Computed values

* Cu adatom (single) on Cu(100), top layer Cu_3Ag in composition: PBEsol (remark: the same calculation in r2SCAN+rVV10 missed its lab check on metal adatoms; the added element's arrangement is assumed) adatom adsorption energy E_ads (gas-phase atom as zero, negative if bound) -3.230 eV
* ruthenium [P6_3/mmc], interstitial C diffusion: PBEsol on rescaled r2SCAN geometries (remark: the same calculation in r2SCAN missed its lab check on diffusivities) Em (3D diffusion, without ZPE) 1.70 eV, energy barrier to diffusion in 3D with zero-point vibrational energy from r2SCAN 1.68 eV
* uncovered Pt(111) substrate, one impact of a neutral 4 eV Xe atom, 45° off normal, 0 K slab, initial line of flight 1.09 and 1.00 Å from two outermost-layer Pt atoms: r2SCAN molecular dynamics (remark: one trajectory, not a mean) maximum Xe penetration depth (measured from the highest target atom, negative above it) -2.05 Å, minimum projectile–Pt distance along the trajectory 2.27 Å, maximum E_recoil over all Pt atoms of the slab 0.83 eV
* NF3 adsorbed on a free monolayer of MoS2, coverage 0.72 per nm², intact: RPBE-D3//r2SCAN+rVV10 (remark: not checked against measurements) energy of adsorption, negative when adsorption is favorable -0.11 eV
* gas-phase reaction SiH3(NSi2H6) → SiH2(NSi2H6) + H, NSi2H6: disilylamido: a collision-limit estimate on ωB97M(2)//PBE0-D3(BJ) (remark: not checked against measurements) maximum possible log10 k∞ at 200 °C, k∞ in s⁻¹ -24.9, maximum possible log10 k∞ at 300 °C, k∞ in s⁻¹ -17.4, maximum possible log10 k∞ at 400 °C, k∞ in s⁻¹ -12.2
* hydroxylated (-111) surface of monoclinic ZrO2 with 4.5 bridging OH groups per nm², surface Zr atom (bonded to 6 O, and to N of the adsorbate; 1.2 Å below the adsorbate-free surface's top heavy atom) beside the adsorbed product of the step O-Zr(NEtMe)3* + H2O → O-Zr(NEtMe)2(OH)* + HNEtMe (earlier: Zr(NEtMe)4 binds at O-H and loses NEtMe as HNEtMe), adsorbate coverage of 0.75 per nm²: r2SCAN on r2SCAN+rVV10 geometries (remark: the product may have lower forms) Bader effective charge of zirconium in the ground state 2.65 e, Q_Bader of Zr (final state, incl. core-hole charge) 2.67 e
* the aqueous conversion of [Ce(C2O4)(H2O)6]⁺ (dodecahedral, doublet, ligand bound by 2 carboxyl O) to [Ce(C2O4)(H2O)5]⁺ (capped trigonal prismatic, doublet, ligand bound by 2 carboxyl O), balanced by liquid water; ligand, in any protonation state: oxalate: r2SCAN-D4/SMD//B3LYP-D4 with no outer waters (remark: not checked against measurements; Ce's f orbital was held fixed, which can move it by several kJ/mol) standard Gibbs energy change (ΔG°, 25 °C) 5.2 kJ/mol
* SiGe (F-43m) with 6.25% of the Si atoms replaced by P (1.5×10²¹ cm⁻³), ordered alloy, neutral dopants in a periodic supercell, undoped r2SCAN lattice parameters, without SOC: HSE06 on r2SCAN geometries (remark: this method missed its lab check) computed dopant-induced band-gap change ΔEg between host-derived band edges -0.025 eV
* shorted PbTiO3 FeCAP (P4mm phase, (001) orientation) with RuO2-terminated SrRuO3(001) on both sides, tFE = 17 cation layers, PbO-terminated, film strain εxx = εyy = -1%, cubic perovskite SrRuO3 strained to the FE lattice, sharp interfaces, single domain: PBEsol on r2SCAN+rVV10 geometries (remark: the same calculation in r2SCAN+rVV10 missed its lab check; sensitive to spin; carriers spilled into the film in r2SCAN+rVV10, so barriers and fields reflect a pinned band edge, not the interface; includes any change in the interface's bonding) electron barrier change ΔΦn upon polarization switching (away from the electrode minus toward it) 1.32 eV
* *HN(CH3)2 → *N(CH3)2 + *H on Al3Ti(110) (Al-terminated): RPBE//rev-vdW-DF2 (remark: not checked against measurements) reaction energy relative to isolated adsorbed species, without coadsorbate interactions 0.12 eV
* silicon-I, Zn–F defect pair (Zn_Si–F_i), charge -1, C1 symmetry, local vibrational mode: the only one, mainly a stretch of Si-F: r2SCAN mode kinetic energy fraction on the defect F 0.65, kinetic energy fraction of the mode localized on a Si neighbor at 1.63 Å from the defect F 0.34, tilt of the defect F atom's oscillation direction away from ⟨111⟩ 6 degrees
* InP (F-43m) with Cd on 3.12% of the In sites (6.1×10²⁰ cm⁻³), periodic array of neutral dopants, at the undoped r2SCAN+rVV10 lattice, no spin-orbit coupling: HSE06 on r2SCAN geometries (remark: not checked against measurements) energy of the VBM above the Fermi level for the undoped host at the same hole concentration, assuming rigid bands 0.182 eV, Fermi-level density of states N(EF) for the same number of holes in rigid host bands 5.1e+21 per eV per cm³
* Y–O bond cleavage in Y(OH)F(H2O)-OY(OH)2(H2O) (a cluster model of Y2O3) by OH⁻ in aqueous solution, reactants plus 3 explicit H2O, etchant conc. 1 M, hydrolysis route: ωB97M-V/SMD//B3LYP-D4 (remark: this method missed its lab check; includes the metal's uptake of water; the metal may hold too few waters; forms with a further bridge, which can be much lower, were left out) E_elec(RC) rel. to isolated reactants -173.2 kJ/mol, Eel(TS) − ΣE_el(isolated reactants) for Y–O cleavage -133.6 kJ/mol, ΔEel(separated reactants → product complex) -136.0 kJ/mol
* the aqueous conversion of [Mg(C4H4O6)(H2O)5] (octahedral, singlet, ligand bound by 1 carboxyl O, protonated at alcohol O ×2) to [Mg(C4H4O6)(H2O)4] (octahedral, singlet, ligand bound by 1 alcohol OH and 1 carboxyl O, protonated at alcohol O and coordinated alcohol O), balanced by liquid water; ligand, in any protonation state: L-tartrate: PBE0-D3(BJ)/SMD//B3LYP-D4 with no outer waters (remark: not checked against measurements) standard Gibbs energy change (ΔG°, 25 °C) 2.0 kJ/mol
* titanium disilicide [Fddd], W-on-Ti substitution, a < b < c: RPBE (remark: not checked against measurements) ΔEf relative to the most stable W site (Ti-rich limit set by E_f = 0 for a native defect) 0.00 eV, ΔEf relative to the most stable W site (Si-rich limit set by E_f = 0 for a native defect) 0.00 eV, formation energy above that of the most favorable W site, for chemical potentials at the middle of their allowed range 0.00 eV
* the Zr adatom on Al-terminated D023 Al3Zr(110), ideal cut, lowest-energy termination: r2SCAN + transition-state theory with r2SCAN vibrations (remark: this method missed its lab check on pure metals' adatoms; its lowest form is Zr on Al's site plus Al adatom; a lower path may exist; uses lower magnetic states in which it wasn't relaxed) log10 of the defect diffusion coefficient in cm²/s at 300 °C perpendicular to [-110] -14.6, log10 of the surface diffusion coefficient for mass transport times layer thickness, δD_s in cm³/s, at 100 °C across [-110] for the stoichiometric crystal -49.9, log10 of the surface diffusion coefficient for mass transport times layer thickness, δD_s in cm³/s, at 300 °C across [-110] for the stoichiometric crystal -35.6, log10 of the surface diffusion coefficient for mass transport times layer thickness, δD_s in cm³/s, at 400 °C across [-110] for the stoichiometric crystal -31.6
* gaseous W(CO)4(NH3)⁻, doublet, anion of: amminetetracarbonyltungsten: ωB97X-D3(BJ) Hirshfeld charge on W -0.07 e, lowest CO ligand charge (Hirshfeld) -0.31 e, highest net charge on an individual carbonyl ligand from Hirshfeld population analysis -0.27 e, sum of Hirshfeld atomic charges over the NH3 ligand 0.23 e, Hirshfeld spin population on the W atom 0.40, min. Hirshfeld spin pop., single carbonyl ligand -0.05
* the gas-phase dissociative ionization e⁻ + YCl2(OMe) → YCl(OMe)⁺ + Cl + 2 e⁻: B2GP-PLYP-D3(BJ)//ωB97X-D3(BJ) (remark: not checked against measurements) 0 K thermochemical threshold energy 11.24 eV
* reaction Mo(CH2CHCH2)Cp(CO)* → Mo(CH2CHCH2)(Cp)* + CO* on Mo(321): optB88-vdW//rev-vdW-DF2 (remark: this method puts whole depositions too far uphill) reaction energy relative to isolated adsorbed species, without coadsorbate interactions -0.11 eV
* amorphous SiO2 with 4.1 OH per nm², MoO2Cl2 adsorbed on a full inhibitor layer of butanoic acid (bound by nPrCOOH + OH* → C4H7O2* + H2O; 3.4 per nm²), less one molecule per cell,, 1.45 nm² cell: ωB97M-V//r2SCAN+rVV10 (remark: not checked against measurements; one patch of a glass that a learned potential made; the slab has a lower form) energy of molecular adsorption, with negative values meaning bound -0.79 eV
* Si2Cl6(ads) → SiCl2SiCl3(ads) + Cl(ads) on Si-terminated IrSi(011) (axes b < a < c): rev-vdW-DF2 Si-Cl bond length in the transition state (breaking bond) 2.25 Å, magnitude of the imaginary frequency at the transition state in the rigid-slab approximation 92 cm^-1, net Bader charge on the adsorbate in the activated complex -0.31 e, E_ZPE(TS) − E_ZPE(IS) -0.03 eV
* aluminum in place of an tungsten atom in amorphous Ni55W45, site-averaged: PBEsol on r2SCAN geometries (remark: not checked against measurements; a learned potential made the glass; only 1 site gave a value) ΔE_sub, reference: bulk Al, bulk W -0.55 eV
* niobium trialuminide [I4/mmm], W-on-Al substitution, Wyckoff position 2b (Al), D0_22 phase: PBEsol (remark: it's magnetic in only some functionals) W defect site moment along the supercell's total magnetic moment 0.00 Bohr magnetons
* 4H-silicon carbide [P6_3mc], Ir-on-C substitution, polytype 4H, cubic (k) C site, charge state +1, direction-averaged, carrier scattering of phonons omitted: HSE06 (partly with r2SCAN force constants) + T-matrix and Boltzmann transport (remark: the same calculation in r2SCAN missed its lab check on dopants that give free carriers; the defect's scattering is probably a little low; from a small supercell, whose images affect the defect strongly) defect concentration at which κ_latt(300 K) is 10% below its defect-free value 1.5e+18 per cm³, defect concentration at which κ_latt(300 K) is 50% below its defect-free value 3.2e+19 per cm³